compound	space group	method	RPA energy relative to competing phases [meV per atom]
MgZnO2	P3m1	the RPA on the rivals' mixture (on r²SCAN's orbitals)	58